compound, symmetry, system, theory, remark, result
InNbPt, "F-43m, No. 216", -, PBE0, -, calculated energy gap 1.65 eV
GaInV₁₀, "C2/m, No. 12", +1% (100) biaxial strain, r2SCAN, -, longest Ga bond length in the first coordination shell 3.128 Å; relative change in the (100) interplanar spacing -0.882 %
CaCdGa3, I-4m2, -, PET-MAD-S 1.6 (machine-learned potential), without LO-TO splitting, maximum zone-center phonon frequency (no LO-TO splitting) 246 cm-1
Al4Si4As3P, Cm, -, r2SCAN, -, volume 21.7 A^3/atom
Cd₃MgSe₄, "P-43m, No. 215", -, PBEsol, -, volume 27.7 A^3/atom
PtRhScZn, "F-43m, No. 216", -, PET-OMat-S (machine-learned potential), -, volume 15.6 A^3/atom
InLa₂Zn, "Pmm2, No. 25", -, HSE06, -, volume 29.2 A^3/atom
alpha-rhombohedral boron, -, "uniaxial ε_[11-20] = +1.5%, ε_⊥ = 0", PET-OMAD-S (machine-learned potential), -, strain energy E_s 2.233 meV/atom; uniaxial stress σ (positive in tension) 6.656 GPa